DFT results

Task: estimate the DFT-r2SCAN result for TiSi2 (Cmcm) (C49 structure, axes a < c < b, in shear on (010) along [100], other stresses relaxed) (remark: past the first instability in r2SCAN).
Answer: minimum Ti–Si distance at maximum stress among atoms that are neighbors in the unstrained crystal 2.51 Å, length of the longest original Ti–Si bond at the stress maximum 3.22 Å, shortest Si–Si bond length at peak stress among bonds present in the unstrained crystal 2.42 Å and maximum Si-Si distance at maximum stress among pairs that are neighbors at zero strain 2.54 Å